{"formula": "amorphous SiO2 with 4.1 OH/nm²", "case": "reaction BuCCH → C6H9* + H* (by C-H scission, opening one of the surface's Si-O bonds; BuCCH = 1-hexyne), 1.45 nm² cell, gas at 10 Pa", "xc": "transition-state theory on ωB97M-V//r²SCAN+rVV10", "remark": "r2SCAN+rVV10 missed its lab check on sticking probabilities; a higher saddle may lie on the way; one patch of a glass that a learned potential made; the product can fall back, so it assumes a further step that takes 1 s; the slab has a lower form; with estimated vibrations", "log10 of the net rate per site in s⁻¹, ignoring competing reactions (150 °C)": -17.9, "log10 of the net rate per site in s⁻¹, ignoring competing reactions (250 °C)": -14.8, "log10 of the net rate per site in s⁻¹, ignoring competing reactions (350 °C)": -12.9, "log10 of the net rate per site in s⁻¹, ignoring competing reactions (450 °C)": -12.8}